Calculated properties

At the HSE06 hybrid DFT level, the (N(i) + Ta(Hf)) complex in monoclinic HfO2 [P21/c] (charge +1, spin 1/2, about C1 symmetry, nucleus: O with 4 Hf at 2.13 to 2.29 Å, 2.79 Å from the atom with the most spin) (remark: this charge is never the stable one) shows a principal component of A(¹⁷O) with the smallest absolute value of -3.16 MHz, an intermediate-magnitude principal value of the ¹⁷O hyperfine tensor of -3.22 MHz, a largest-magnitude principal value of the ¹⁷O hyperfine tensor of -9.47 MHz and a core spin-polarisation contribution to A_iso(¹⁷O) of 1.45 MHz.
According to HSE06 hybrid DFT, the (O(i) + Hf(Si)) complex in alpha-quartz SiO2 (charge +2, spin 1, about C1 symmetry, nucleus: O with 1 O at 1.22 Å, part of the defect and with the most spin) has a principal component of A(¹⁷O) with the smallest absolute value of 72.8 MHz, an intermediate-magnitude principal value of the ¹⁷O hyperfine tensor of -87.2 MHz, a largest-magnitude principal value of the ¹⁷O hyperfine tensor of -104 MHz and a core spin-polarisation contribution to A_iso(¹⁷O) of 91.4 MHz.
At the HSE06 hybrid DFT level, the (V(O) + C(O)) complex in β-Ga2O3 [C2/m] (charge -1, spin 1/2, on the O site with 3 Ga at a mean 1.91 Å and the O site with 4 Ga at a mean 2.01 Å, about Cs symmetry, nucleus: O with 3 Ga at 1.84 to 1.94 Å, 3.27 Å from the atom with the most spin, mean of 2 alike) (remark: this charge is never the stable one) shows a principal component of A(¹⁷O) with the smallest absolute value of -9.70 MHz, an intermediate-magnitude principal value of the ¹⁷O hyperfine tensor of -9.80 MHz, a largest-magnitude principal value of the ¹⁷O hyperfine tensor of -15.8 MHz and a core spin-polarisation contribution to A_iso(¹⁷O) of 1.34 MHz.
At the HSE06 hybrid DFT level, the (Si(Zr) + C(O)) complex in m-ZrO2 (charge +3, spin 1/2, on the O site with 3 Zr at a mean 2.09 Å, about C1 symmetry, nucleus: O with 1 C at 1.37 Å and 2 Zr at 2.14 to 2.21 Å, 1.37 Å from the atom with the most spin) shows a principal component of A(¹⁷O) with the smallest absolute value of 0.47 MHz, an intermediate-magnitude principal value of the ¹⁷O hyperfine tensor of 1.85 MHz, a largest-magnitude principal value of the ¹⁷O hyperfine tensor of -38.0 MHz and a core spin-polarisation contribution to A_iso(¹⁷O) of 8.56 MHz.